Simulation summary

compound & system & method & remark & average magnitude of the ¹⁷O quadrupole coupling constant C_Q (mean of 8 melt-quenched structures) [MHz] & mean absolute ¹⁷O quadrupolar coupling constant C_Q (minimum of 8 quenched samples) [MHz] & maximum over 8 quenched structures of the average absolute quadrupolar coupling C_Q for ¹⁷O [MHz] & scatter (1σ) of the mean size of the quadrupole coupling C_Q of ¹⁷O (over 8 quenched samples) [MHz] & mean size of the quadrupole coupling C_Q of ⁶⁷Zn (mean over 8 quenched samples) [MHz] & mean size of the quadrupole coupling C_Q of ⁶⁷Zn (lowest of 8 quenched samples) [MHz] \\
\hline
amorphous InGaZnO4 cooled from the melt at 270 K/ps & defects: none & LAK on r²SCAN geometries & such values missed their lab check; a learned potential made the glass & 3.51 & 3.28 & 3.76 & 0.15 & 24.2 & 19.5 \\